Simulation summary

r²SCAN gives Rb2PaU3O12 in R-3m a U 6d electron count per atom (filled states) of 1.6, an occupied U 6d band centre relative to EF of -4.98 eV, a U 5f electron count per atom (filled states) of 2.5, an occupied U 5f band centre relative to EF of -3.39 eV, an O 2p electron count per atom (filled states) of 4.6 and an occupied O 2p band centre relative to EF of -3.89 eV. r2SCAN+U predicts that Co3La2O9Sr in P1 has a La 5d electron count per atom (filled states) of 1.1, a band center ε_5d − E_VBM of occupied La states of -2.83 eV, a La 4f electron count per atom (filled states) of 0.2, a band center ε_4f − E_VBM of occupied La states of -1.86 eV, a Co 3d electron count per atom (filled states) of 6.9 and a band center ε_3d − E_VBM of occupied Co states of -3.96 eV. r²SCAN gives AlMg2Sc3 in P-3m1 a Sc 3d electron count per atom (filled states) of 2.0, an occupied Sc 3d band centre relative to EF of -1.10 eV, an Al 3p electron count per atom (filled states) of 3.0 and an occupied Al 3p band centre relative to EF of -1.98 eV. r²SCAN gives Ni4PdW in F-43m a W 5d electron count per atom (filled states) of 5.0, an occupied W 5d band centre relative to EF of -3.37 eV, a Ni 3d electron count per atom (filled states) of 8.8, an occupied Ni 3d band centre relative to EF of -2.37 eV, a Pd 4d electron count per atom (filled states) of 9.2 and an occupied Pd 4d band centre relative to EF of -3.73 eV. r²SCAN gives MoPt4Rh4 in I4/mmm a Mo 4d electron count per atom (filled states) of 5.0, an occupied Mo 4d band centre relative to EF of -3.67 eV, a Rh 4d electron count per atom (filled states) of 8.2, an occupied Rh 4d band centre relative to EF of -2.87 eV, a Pt 5d electron count per atom (filled states) of 8.8 and an occupied Pt 5d band centre relative to EF of -4.08 eV. r2SCAN+rVV10 gives Br6Ga2Pa in R-3 a Ga 4s electron count per atom (filled states) of 2.0, a band center ε_4s − E_VBM of occupied Ga states of -4.44 eV, a Ga 4p electron count per atom (filled states) of 0.8, a Pa 6d electron count per atom (filled states) of 2.3, a Pa 5f electron count per atom (filled states) of 1.8 and a band center ε_5f − E_VBM of occupied Pa states of -1.33 eV. r²SCAN gives BaPd4Sn2 in I4/mcm a Ba 5p electron count per atom (filled states) of 6.0, an occupied Ba 5p band centre relative to EF of -13.66 eV, a Pd 4d electron count per atom (filled states) of 9.4, an occupied Pd 4d band centre relative to EF of -2.93 eV, a Sn 5s electron count per atom (filled states) of 1.5 and an occupied Sn 5s band centre relative to EF of -7.67 eV. r2SCAN+rVV10 gives C28H14I2N4S12 in P-1 a S 3p electron count per atom (filled states) of 3.7, an occupied S 3p band centre relative to EF of -4.94 eV, an I 5p electron count per atom (filled states) of 4.8 and an occupied I 5p band centre relative to EF of -3.32 eV. r2SCAN+rVV10 predicts that Br6K2NaPm in P2_1/c has a K 3p electron count per atom (filled states) of 6.0, a band center ε_3p − E_VBM of occupied K states of -11.57 eV, a Pm 5d electron count per atom (filled states) of 1.7, a Br 4p electron count per atom (filled states) of 5.6 and a band center ε_4p − E_VBM of occupied Br states of -0.88 eV. r²SCAN predicts that GdBe2B4O8(BO3) in Pna21 has an O 2p electron count per atom (filled states) of 4.9 and a band center ε_2p − E_VBM of occupied O states of -2.97 eV. r²SCAN predicts that Co2GeMn in P4/mmm has a Co 3d electron count per atom (filled states) of 7.9, an occupied Co 3d band centre relative to EF of -1.96 eV, a Mn 3d electron count per atom (filled states) of 5.8, an occupied Mn 3d band centre relative to EF of -2.37 eV, a Ge 4s electron count per atom (filled states) of 1.4 and an occupied Ge 4s band centre relative to EF of -9.80 eV. r2SCAN+rVV10 gives AgSnTeSe in R-3m an Ag 4d electron count per atom (filled states) of 9.8, an occupied Ag 4d band centre relative to EF of -4.31 eV, a Sn 5s electron count per atom (filled states) of 1.7, an occupied Sn 5s band centre relative to EF of -6.53 eV, a Sn 5p electron count per atom (filled states) of 2.0 and a Te 5s electron count per atom (filled states) of 1.8.